Computed values

NaLaTe2 (space group R-3m) by DFT-r2SCAN => calculated density 4.96 g cm⁻³, formation energy with respect to competing phases -66 meV per atom, E_coh 4.05 eV per atom
HfIrBe (space group P-62m) by DFT-r2SCAN => calculated density 13.96 g cm⁻³, formation energy with respect to competing phases 229 meV per atom, E_coh 6.42 eV per atom, density of states at the Fermi energy 0.67 per eV per atom
LuCoBeSi (space group Cmc21) by DFT-r2SCAN => calculated density 7.84 g cm⁻³, formation energy with respect to competing phases 113 meV per atom, E_coh 4.85 eV per atom, density of states at the Fermi energy 0.69 per eV per atom
ZnMn2O3 (space group Imm2) by DFT-r2SCAN => calculated density 4.95 g cm⁻³, formation energy with respect to competing phases 14 meV per atom, E_coh 4.54 eV per atom